Calculated properties

According to DFT-LDA, Cu10In5B5As2S18 (P1) (middle pair) (remark: doubtful: it includes the strain energy of another functional's geometry) has a pair binding energy (negative = bound) of -0.370 eV.

At the OFR2 level, monoclinic Ga₅SiP₂As₃Sb (Cm, No. 8) (well-separated dopants) (remark: doubtful: it includes the strain energy of another functional's geometry) shows a pair binding energy (negative = bound) of -0.196 eV.

According to DFT-LDA, monoclinic Sr₂Cu₇AgAs₄ (Pm, No. 6) (middle pair) (remark: doubtful: it includes the strain energy of another functional's geometry) has a pair binding energy (negative = bound) of -0.048 eV.

According to MACE-MPA-0 (machine-learned potential), triclinic Nb₁₂Al₁₃Co (P1, No. 1) (middle pair) has a pair binding energy (negative = bound) of -0.069 eV.